According to DFT (LDA), the PbFCl-type BaFI(1 0 0) surface (13.8-Å-thick slab) (remark: doubtful: it includes the strain energy of another functional's geometry) has a surface energy of 0.46 J/m². At the DFT-PBEsol level, the SrPdP(11-20) surface (space group P-6m2, No. 187) (6.1-Å-thick slab) shows a surface energy of 1.19 J/m². According to DFT-PBEsol, the Sc5Pt4Ga(1 1 0) surface (space group P4/mmm, No. 123) (7.0-Å-thick slab) has a surface energy of 1.35 J/m². At the DFT-PBEsol level, the HfCrSi(0 1 0) surface (space group Pnma, No. 62) (6.8-Å-thick slab) shows a surface energy of 2.72 J/m².